| formula | symmetry | system | method | remark | result |
|---|---|---|---|---|---|
| a free-standing (011) film of 8 cation layers cut from polar orthorhombic (Pca21) HfO2 | - | polar axis c, with 3 × (O replaced by 2 F) on each face per 37 Å² cell | r2SCAN+rVV10 | not checked against measurements; the k-mesh can miss a band edge | electron affinity (polarization's positive face) 4.18 eV |
| 4H-silicon carbide | - | vanadium-on-silicon substitution next to a germanium-on-silicon substitution, 4H stacking, defect charge +1, Si site with 4×C at 1.89 to 1.90 Å plus Si site with 4×C at 1.88 to 1.89 Å | r2SCAN | such values missed their lab check | initial-state C 1s binding-energy shift from the perfect crystal (one atom 1.2 Å from the defect's centre) 0.87 eV; initial-state C 1s binding-energy shift from the perfect crystal (mean over 2 atoms 2.5 Å from the defect's centre, the lower in value of 2 sorts there) 0.51 eV; initial-state C 1s binding-energy shift from the perfect crystal (mean over 2 atoms 2.5 Å from the defect's centre, the higher in value of 2 sorts there) 0.68 eV; initial-state Si 2p binding-energy shift from the perfect crystal (one atom 2.7 Å from the defect's centre) 0.44 eV; initial-state C 1s binding-energy shift from the perfect crystal (one atom 3.3 Å from the defect's centre) 0.67 eV; initial-state C 1s binding-energy shift from the perfect crystal (one atom 3.4 Å from the defect's centre) 0.53 eV |
| α-cristobalite SiO2(101) surface with 4.9 single silanol groups per nm² | - | band of the antisymmetric deformation of CH3 bonded to C (2 modes per cell) at the reacting site after the step O-MoCl4* + BEt3 → O-MoEtCl3* + BEt2Cl (earlier: MoCl5 binds at O-H and loses Cl as HCl), 1.6 nm² per periodic cell | rev-vdW-DF2 | such values missed their lab check in r2SCAN+rVV10; the product may have lower forms | harmonic wavenumber (intensity-weighted mean) 1425 cm-1 |
| NbSi2 | P6222 | La migration by the vacancy mechanism, on Si's site, paired with a vacancy of Si | r2SCAN | not checked against measurements; activation energies built on it missed their lab check | migration barrier (along [001]) 2.49 eV; upper bound on the migration barrier (in all three dimensions) 3.07 eV; top of the highest hop in which the guest moves (above the lowest guest-vacancy pair) 2.49 eV |
| reaction MoH2Cp2(g) + 2 SiH3CH3(g) → MoSi2(s) + 12/5 CpH(g) + 24/5 H2(g) | - | - | rev-vdW-DF2 | this method missed its lab check, putting depositions too far uphill | electronic reaction energy 0.31 eV; reaction free energy with each gas at 1 bar (200 °C) -2.35 eV; reaction free energy with each gas at 1 bar (300 °C) -2.83 eV; reaction free energy with each gas at 1 bar (400 °C) -3.31 eV |
| three-Ga-backed N dangling-bond trap near the Si3N4-on-GaN(1-100) interface | - | within GaN, 0.8 Å from interface no. 1 | HSE06 | one site in one model; the carrier is trapped on other atoms nearby; this method failed its lab check on Si and SiC | transition level above valence band of amorphous Si3N4 (0/-1) 0.92 eV; transition level below conduction band of amorphous Si3N4 (0/-1) 3.53 eV |
| hydroxylated α-Al2O3(0001) (15.3 bridging OH/nm²) | - | C atom (in a molecule with no bond to the surface; bonded to H and 2 C; one of 4 alike) of intact adsorbed benzotriazole, surface coverage 0.73 nm⁻² | r2SCAN ΔSCF on r2SCAN+rVV10 geometries | its lab check passed, but had no case like this | core-level C 1s binding energy (from the vacuum level of the adsorbate-free surface, calibrated to one measured line) 289.53 eV |
| the reaction HCOOH* → HCO* + OH* on Ru(10-15) precovered with 1.8 (Cp) per nm² | - | 1.69 nm² cell | harmonic transition-state theory on RPBE//rev-vdW-DF2 | any barrier to entering the layer is left out | log10 of the reaction probability per collision from the gas (300 °C, if the layer doesn't block it) -4.8 |